First-principles data

[r2SCAN+rVV10] Al4 Au1 Cs1 Ga2 (100) surface in P4/mmm, #123: work function = 3.60 eV
[PBEsol] Si: silicon with 3 N added, in charge state +1, structure 584bba: energy from the start = -2.63 eV
[HSE06 defect energies in mass action] GaSe doped to 10^17.5 cm⁻³ with cadmium and grown at 600 °C with the anion chemical potential a fraction 0 of the way from the anion-poor to the anion-rich limit: log10 of the holes per cm³ = 14.15, log10 of the compensating charge per cm³ = 17.27
[r2SCAN meta-GGA] Ge1 S1 Th1 in P4/nmm, #129: density = 8.24 g/cm³, energy above competing phases = 14 meV/atom, cohesive energy = 5.83 eV/atom, states at Fermi level = 0.25 per eV per atom [measured: density = 8.32 g/cm³ (tetragonal, powder, directly measured density)]
[r2SCAN meta-GGA] BeScAlO4 in Pnma: hole self-trapping energy = 0.63 eV, depth of the self-trapped hole's level = 2.27 eV
[r2SCAN+rVV10] CsSiHS in P21/m: net moment = 0.00 μB per atom
[DD-RSH-CAM with spin-orbit coupling] MgZnS2 in I-42d: calculated excess of the least direct gap over the band gap by DD-RSH-CAM = 0.00 eV
[HSE06 hybrid DFT] Cu3 O19 Ta7 in P6_3/m, #176: calculated least direct gap = 2.63 eV
[r2SCAN+rVV10] Al1 I4 In1 in I-4, #82: density = 4.38 g/cm³, energy above competing phases = 36 meV/atom, cohesive energy = 2.69 eV/atom
[r2SCAN meta-GGA] Ba5Ta2O10 in C2: volume = 16.4 Å³ per atom
[r2SCAN+rVV10] Pd1 Ru1 Y2 (111) surface in Fm-3m, #225: surface energy = 1.67 J/m²
[DFT (PBE)] Cu3Au-type PdCu3: density = 9.58 g/cm³, energy above competing phases = -21 meV/atom, cohesive energy = 3.67 eV/atom, states at Fermi level = 0.42 per eV per atom
[r2SCAN+rVV10] As1 In1 O4 in I4_1/a, #88: net moment = 0.00 μB per atom
[r2SCAN+rVV10] Pd3 S4 U1 in Pm-3n, #223: largest atomic moment = 2.35 μB, magnetisation = 0.20 T, size of the spin polarisation at Fermi level = 11 %, lead of parallel spins over the best other order = 26 meV per magnetic atom
[HSE06 hybrid DFT] B1 Bi1 O3 in P2_1/c, #14: calculated least direct gap = 4.23 eV
[r2SCAN+rVV10] Cl3 Mg1 Tl1 in R-3, #148: net moment = 0.00 μB per atom